Calculated properties

* amorphous HfO2 with 6.7 OH per nm², then modified (added HF: 0.8 per nm²), recoil ejection of F from the surface, kick along the outward normal to the F atom, which has 1 F-Hf bond to the surface and lies 0.48 Å below the highest atom, 1.19 nm² cell at 0 K, one trajectory after a recoil of 8.904 eV: r²SCAN molecular dynamics (remark: the fragment may still share charge with the slab where its flight was stopped; a learned potential made the glass) potential energy change at 48.78 fs 5.12 eV, potential energy change at 57.78 fs 5.40 eV
* amorphous SiO2 with 2.1 OSiMe3 and 2.1 OH per nm², recoil ejection of H from the surface, kick along the outward normal to the H atom, which has 1 H-O bond to the surface and lies 3.80 Å below the highest atom, 1.45 nm² cell at 0 K, one trajectory after a recoil of 8.55 eV: r²SCAN molecular dynamics (remark: a learned potential made the glass) potential energy change at 15.12 fs 5.97 eV, potential energy change at 18.27 fs 6.18 eV, potential energy change at 21.54 fs 6.37 eV, potential energy change at 24.84 fs 6.28 eV, potential energy change at 28.13 fs 6.05 eV, potential energy change at 31.43 fs 5.97 eV
* pristine Cu(111) after an uptake of 18.2 H atoms nm⁻², recoil ejection of Cu from the surface, kick along the outward normal to the Cu atom, which has 9 Cu-Cu and 3 Cu-H bonds to the surface and lies 0.85 Å below the highest atom, 0.66 nm² cell at 0 K, one trajectory after a recoil of 5.688 eV: r²SCAN molecular dynamics potential energy change at 13.95 fs 0.30 eV, potential energy change at 24.95 fs 0.72 eV, potential energy change at 38.15 fs 1.42 eV, potential energy change at 53.55 fs 2.36 eV, potential energy change at 71.15 fs 3.48 eV, potential energy change at 93.15 fs 4.48 eV
* pristine Al(100) after an uptake of 12.6 F atoms nm⁻², recoil ejection of AlF from the surface, kick along the outward normal to the group AlF as a whole with ligands that it shared with its neighbours, which has 5 Al-F, 2 Al-Al and 1 F-Al bonds to the surface and whose Al lies 1.16 Å below the highest atom, 1.27 nm² cell at 0 K, one trajectory after a recoil of 13.35 eV: r²SCAN molecular dynamics potential energy change at 7.27 fs 2.22 eV, potential energy change at 15.98 fs 3.10 eV, potential energy change at 24.77 fs 3.71 eV, potential energy change at 36.08 fs 5.65 eV, potential energy change at 47.72 fs 6.64 eV, potential energy change at 59.19 fs 5.83 eV
* Si0.5Ge0.5(100)(2×1) with one H at each end of every dimer, after taking up 3.3 × 10¹⁴ HCl/cm², recoil ejection of GeHSiCl3 from the surface, kick along the outward normal to the group GeHSiCl3 as a whole, which has 1 Ge-Ge and 1 Ge-Si bonds to the surface and whose Ge lies 3.46 Å below the highest atom, 1.22 nm² cell at 0 K, one trajectory after a recoil of 9.963 eV: r²SCAN molecular dynamics potential energy change at 18.39 fs 0.72 eV, potential energy change at 35.99 fs 1.82 eV, potential energy change at 55.79 fs 3.04 eV, potential energy change at 90.99 fs 4.95 eV, potential energy change at 126.19 fs 5.93 eV, potential energy change at 137.19 fs 6.14 eV
* initially bare β-Si3N4(10-10), then modified (2 N replaced by 3 O: 3.0 per nm²), recoil ejection of Si from the surface, kick along the outward normal to the Si atom, which has 2 Si-N and 2 Si-O bonds to the surface and lies 0.88 Å below the highest atom, 1.32 nm² cell at 0 K, one trajectory after a recoil of 21.42 eV: r²SCAN molecular dynamics potential energy change at 41.48 fs 14.16 eV, potential energy change at 52.23 fs 15.76 eV, potential energy change at 64.78 fs 16.91 eV, potential energy change at 81.27 fs 17.06 eV, potential energy change at 99.15 fs 17.14 eV
* Si(111) surface terminated by one H per top-layer Si, after replacement of 7.8 per nm² of the H by Cl, one impact of a neutral 25 eV Ar atom, incident along the normal, on a line that passes 1.72 Å from Cl 2.1 Å above the top and 1.72 Å from Si at the top, slab at 0 K, depths below the host's highest atom, negative above it: r²SCAN molecular dynamics (remark: one trajectory, not a mean) potential energy change at 32.9 fs 5.41 eV, potential energy change at 40.5 fs 3.91 eV, potential energy change at 79.9 fs 14.67 eV, potential energy change at 196.3 fs 15.40 eV, potential energy change at 361.3 fs 12.55 eV, potential energy change at 529.3 fs 11.01 eV
* pristine Mo(110) after an uptake of 1.2 Br atoms nm⁻², recoil ejection of MoBr from the surface, kick along the outward normal to the group MoBr as a whole with ligands that it shared with its neighbours, which has 10 Mo-Mo and 2 Br-Mo bonds to the surface and whose Mo lies 2.09 Å below the highest atom, 0.84 nm² cell at 0 K, one trajectory after a recoil of 9.467 eV: r²SCAN molecular dynamics potential energy change at 16.59 fs 1.03 eV, potential energy change at 34.85 fs 2.54 eV, potential energy change at 54.97 fs 3.93 eV, potential energy change at 77.32 fs 4.93 eV, potential energy change at 101.84 fs 5.89 eV, potential energy change at 132.19 fs 6.79 eV
* Ge(100)-(2×1) with H-saturated dimers (1 H on each dimer Ge), recoil ejection of H from the surface, kick 50° from the outward normal at a random open azimuth to the H atom, which has 1 H-Ge bond to the surface and is outermost, 1.28 nm² cell at 0 K, one trajectory after a recoil of 3.892 eV: r²SCAN molecular dynamics potential energy change at 3.66 fs 1.76 eV, potential energy change at 10.35 fs 2.93 eV, potential energy change at 21.11 fs 3.12 eV, potential energy change at 33.11 fs 3.13 eV, potential energy change at 45.91 fs 3.14 eV
* AlN(10-10) with NH2 on all top-layer Al sites and H on all top-layer N sites, one per site, recoil ejection of Al(NH2) from the surface, kick along the outward normal to the group Al(NH2) as a whole, which has 3 Al-N bonds to the surface and whose Al lies 2.49 Å below the highest atom, 0.93 nm² cell at 0 K, one trajectory after a recoil of 17.25 eV: r²SCAN molecular dynamics potential energy change at 6.17 fs 1.59 eV, potential energy change at 12.6 fs 4.33 eV, potential energy change at 19.36 fs 6.95 eV, potential energy change at 28.2 fs 9.02 eV, potential energy change at 37.2 fs 10.02 eV, potential energy change at 49.2 fs 11.61 eV